LDA run on monoclinic In3GaAl2P6 (Cm, monoclinic), neutral missing aluminum atom (site 1 of 2), pure-element reservoirs, 36-atom supercell (remark: doubtful: it includes the strain energy of another functional's geometry) finished: E_form = 4.17 eV
HSE06 run on orthorhombic KH2N (P2_12_12, orthorhombic), (1 0 0) face, 9.2 Å slab finished: E_vac − E_VBM = 4.10 eV
HSE06 run on cubic Se (selenium) (Pm-3m, cubic), (1 1 1) face, 12.9 Å slab (remark: doubtful) finished: density of states N(E) averaged over approximately EF ± 0.2 eV = 0.368 states/eV per atom
PBEsol run on WC-type NbN (P-6m2), Lu substituting for Nb, 1 in 18 finished: density of states N(E) averaged over approximately EF ± 0.4 eV = 0.268 states/eV per atom
HSE06 run on RaSr2S3 (P-3m1) finished: mean atomic volume = 30.1 Å³/atom
HSE06+D3 run on triclinic InClBr2 (P1, triclinic), sheet, 1-layer slab finished: calculated band gap = 4.50 eV
PBEsol run on monoclinic Ba8Mg4AsO11 (C2, monoclinic) finished: calculated largest Eg near the Fermi energy = 1.336 eV, calculated energy gap between occupied and unoccupied states = 0.000 eV
r2SCAN run on AlB2-type yttrium diboride, substitutional sodium impurity at the yttrium site, site fraction 1/8 finished: optical reflectivity at a wavelength of 589 nm = 42.75 %, refractive index at 589 nm = 2.478, Im(ñ) at 589 nm = 2.284, refractive index at 193 nm = 2.294, Im(ñ) at 193 nm = 1.440
r2SCAN+rVV10 run on marrite (AgPbAsS3), substitutional phosphorus impurity at the sulfur site (3-fold site), site fraction 1/12 finished: energy of substitution = 1.74 eV
r2SCAN run on BaIr (R-3m), neutral Ir vacancy, 28-atom cell (remark: doubtful) finished: density of states N(E) averaged over approximately EF ± 0.4 eV = 0.767 states/eV per atom, spin polarization ratio near the Fermi energy = -14.09 %, cell spin magnetic moment = 6.494 Bohr magnetons
optPBE-vdW run on hexagonal YCuSi (P6_3/mmc, hexagonal), substitutional aluminum impurity at the silicon site, site fraction 1/8 finished: density of states N(E) averaged over approximately EF ± 0.4 eV = 0.473 states/eV per atom
LDA run on A15 trichromium silicide finished: density of states N(E) averaged over approximately EF ± 0.4 eV = 0.698 states/eV per atom
HSE06 run on monoclinic RuFeP4 (P2/m, monoclinic), neutral missing ruthenium atom, supercell of 24 atoms finished: calculated energy gap between occupied and unoccupied states = 0.000 eV
PBEsol run on tetragonal Ba3Ir4In4 (I-42m, tetragonal), neutral indium on the iridium site, pure-element reservoirs, 33-atom supercell finished: E_form = 0.15 eV
PBEsol run on hexagonal Y3CuSiS7 (P6_3, hexagonal), substitutional bromine impurity at the sulfur site (site 2 of 3), site fraction 1/14 finished: energy of substitution = 1.55 eV
optB86b-vdW run on YbOBr (P4/nmm) (remark: 4f levels left out) finished: calculated energy gap between occupied and unoccupied states = 4.147 eV
LDA run on Zr7In (Fm-3m), neutral Zr vacancy (next to 2 In and 10 Zr), 32-atom cell finished: density of states N(E) averaged over approximately EF ± 0.4 eV = 1.424 states/eV per atom
PBEsol run on trigonal Ti2N (dititanium nitride) (P-31m, trigonal) finished: density of states N(E) averaged over approximately EF ± 0.2 eV = 0.832 states/eV per atom
HISS run on tetragonal VW8 (I4/mmm, tetragonal), (1 0 0) face, 14.1 Å slab finished: density of states N(E) averaged over approximately EF ± 0.2 eV = 0.482 states/eV per atom
rVV10 run on monoclinic Hf3S2Se3Te (Cm, monoclinic), sheet, 2L (remark: doubtful) finished: E_vac − E_VBM = 5.18 eV
PBEsol run on orthorhombic CrCo (Pmma, orthorhombic), (0 0 1) face, 8.6 Å slab finished: density of states N(E) averaged over approximately EF ± 0.2 eV = 1.161 states/eV per atom
HSE06 run on orthorhombic ordered Hf0.25Zr0.75Bi (Pmmn, orthorhombic), substitutional sodium impurity at the hafnium site, site fraction 1/4 finished: density of states N(E) averaged over approximately EF ± 0.4 eV = 0.459 states/eV per atom
MACE-MPA-0 (machine-learned potential) run on tetragonal Na2TlPO4 (I-42m, tetragonal) (remark: without LO-TO splitting) finished: ω_max(Γ) = 913 cm^-1
TM run on trigonal Hf5ZrC3N3 (P3m1, trigonal), neutral hydrogen in an interstitial position, pure-element reservoirs, 36-atom supercell (remark: doubtful: it includes the strain energy of another functional's geometry) finished: E_form = 1.13 eV
r2SCAN+D3(BJ) run on tetragonal CsTl2NbTe4 (I-42m, tetragonal), (0 0 1) face, 18.0 Å slab finished: γ_surf = 0.20 J m⁻²
BEEF-vdW run on alpha-copper indium diselenide, substitutional rhodium impurity at the indium site, site fraction 1/8 (remark: doubtful: it includes the strain energy of another functional's geometry) finished: energy of substitution = 1.78 eV
HSE06 run on B20 nickel monosilicide (P2_13, cubic), substitutional vanadium impurity at the nickel site, site fraction 1/16 finished: density of states N(E) averaged over approximately EF ± 0.4 eV = 0.202 states/eV per atom
r2SCAN run on monoclinic Mg2Cd4S3Se3 (P2/m, monoclinic), substitutional chlorine impurity at the selenium site (next to 2 Cd and 4 Mg), site fraction 1/6 finished: calculated largest Eg near the Fermi energy = 0.576 eV, calculated energy gap between occupied and unoccupied states = 0.000 eV
GW (G0W0 from r2SCAN) run on cubic CdZrF6 (cadmium hexafluorozirconate) (Fm-3m, cubic), (0 0 1) face, 8.4 Å slab finished: calculated minimum direct band gap = 10.21 eV
r2SCAN+SOC run on tetragonal ordered LaGa0.8Al0.2 (P4/mmm, tetragonal) finished: density of states N(E) averaged over approximately EF ± 0.2 eV = 0.464 states/eV per atom
HSE06 run on CaPtGe (P213) finished: Γ-point frequency of the computational cell's topmost phonon branch = 266.6 cm^-1, Poisson's ratio (Voigt–Reuss–Hill average) = 0.434
PBEsol run on orthorhombic YTaN2 (Pnma, orthorhombic) finished: density of states N(E) averaged over approximately EF ± 0.4 eV = 0.247 states/eV per atom, modulus of rigidity (Hill average) = 147.2 GPa, E_Hill = 365.9 GPa, Poisson's ratio (Voigt–Reuss–Hill average) = 0.243, aggregate compressional wave velocity VP = 6.556 km/s, speed of sound (shear waves, polycrystal) = 3.819 km/s